First-principles data

Formula & Symmetry & System & Method & Remark & Result \\
\hline
TaNi7As2 & I4/mmm & - & MACE-MPA-0 (machine-learned potential) & - & elastic constant C$_{44}$ 74.05 GPa; Poisson's ratio (Hill) 0.354; polycrystalline longitudinal sound velocity 5.229 km s⁻¹; isotropic aggregate V$_S$ 2.483 km s⁻¹; Debye temperature (elastic) 351.9 K \\
InAuCuBi & P3m1 & neutral Cu vacancy, 36-atom cell & PBEsol & - & mean density of states in a window of roughly ±0.4 eV centred on E$_F$ 0.385 states/eV per atom \\
Hf$_2$CSb & P6$_3$/mmc, hexagonal & - & rev-vdW-DF2 & doubtful: it includes the strain energy of another functional's geometry & enthalpy of formation -0.81 eV/atom \\
TaAs$_2$ & C2/m, monoclinic & bismuth at the arsenic position (8-fold site), substitution level 1/32 & HISS & - & calculated energy separation between the highest filled and lowest empty states 0.107 eV \\
tetragonal Mg$_2$CoH$_5$ & - & neutral hydrogen vacancy (site 2 of 2), supercell size: 32 atoms & MS1 & - & cell spin magnetic moment 1 Bohr magnetons; max. atomic spin moment m$_s$ 0.623 Bohr magnetons \\
K$_2$AgCoH$_6$ & P$\bar{3}$m1, trigonal & neutral interstitial potassium, pure-element reservoirs, 30-atom supercell & MACE-MPA-0 (machine-learned potential) & - & E$_{form}$ 0.85 eV \\
In$_6$Ga$_2$P$_3$As$_5$ & P1, triclinic & neutral gallium vacancy (next to 1 As and 3 P), pure-element reservoirs, 32-atom supercell & SCAN+rVV10 & doubtful: it includes the strain energy of another functional's geometry & E$_{form}$ 4.07 eV \\
Cu$_2$Bi$_2$O$_2$SSe & P4mm, tetragonal & 2D sheet, 1 layer thick & SOGGA & doubtful & workfunction 5.66 eV \\
ordered Sr$_{0.8}$Ca$_{0.2}$O(001) surface & I4/m, tetragonal & t$_{film}$ = 5.1 Å & PBEsol & - & electron affinity 1.17 eV \\
In$_3$Te$_4$ & P$\bar{4}$3m, cubic & - & PBEsol & - & mean density of states in a window of roughly ±0.4 eV centred on E$_F$ 0.468 states/eV per atom \\
B20 MnSi(001) surface & - & t$_{film}$ = 6.7 Å & r²SCAN & doubtful: it includes the strain energy of another functional's geometry & surface energy σ 1.81 J/m2 \\
TiVGe(001) surface & I4/mmm, tetragonal & t$_{film}$ = 20.8 Å & r2SCAN+D3(BJ) & - & workfunction 3.43 eV \\